Simulation summary

When tetragonal TiHfPbCaO₆ (P4̄2₁m) is calculated with SCAN (remark: doubtful: it includes the strain energy of another functional's geometry), the energy relative to the I-4 order is 1.227 meV/atom.
When Ni4GeSi (Pmc21) (-0.8% biaxial strain in the (100) plane) is calculated with PET-OMat-S (machine-learned potential), the volume is 11.3 Å³/atom.
When hexagonal ordered Ge₀.₅Si₀.₅O₂ (P6₃mc) is calculated with DFT (PBE), the volume is 19.2 Å³/atom.
We ran r2SCAN meta-GGA on tetragonal Mn₂NdSi₂ (I4/mmm) ([001] axis strained by +2%, remaining dimensions unchanged) and found that its net moment is 1.50 μB/atom. Experiment gives unstrained Mn2NdSi2 (ThCr2Si2 type, I4/mmm) a saturation moment per atom of 1.03 μB (powder, 4.2 K, at 20 kOe, Faraday method).
We ran MACE-MPA-0 (machine-learned potential) on monoclinic NbTiO₄ (P2₁) and found that its bulk modulus is 194 GPa.
We ran DFT (PBE) on a sheet of SnSeTe (remark: doubtful) and found that its work function is 5.41 eV.
When tetragonal Cu₂CN₂ (I4/mmm) ((100) biaxial strain, ε = -2.25%) is calculated with r2SCAN meta-GGA (remark: without LO-TO splitting), the top optical phonon is 2016 cm-1.
We ran DFT (PBEsol) on monoclinic ordered NiGe₀.₂₅Si₀.₇₅ (Pm) and found that its density of states within about 0.2 eV of the Fermi level is 0.262 states/eV per atom.
We ran HSE06@PBE on Li2TaNbO6 (R-3) (+3% biaxial strain in the (0001) plane, other dimensions held) and found that its calculated smallest direct gap is 4.675 eV.
We ran DFT (PBE) on rhombohedral ordered Ga₀.₅Al₀.₅P₀.₅Sb₀.₅ (R3m) and found that its density is 4.065 g/cm³, its mean distance to the nearest neighbour is 2.469 Å, its lattice constant a is 4.158 Å, its lattice constant c is 20.42 Å and its mean distance from the P site to its 4 nearest neighbours is 2.473 Å.
We ran MACE-MPA-0 (machine-learned potential) on orthorhombic Ta₈C₃N₅ (Pmmm) (Pmmm ordering, 54% unlike pairs) and found that its energy of formation is -0.82 eV/atom.
We ran DFT (PBEsol) on tetragonal LaCeSb₂Te₂ (P4mm) (under uniaxial strain of -1% in the [100] direction) and found that its largest spin moment on one atom is 0.581 μB, its energy relative to the unstrained cell is 0.697 meV/atom and its uniaxial stress, positive in tension is -0.752 GPa.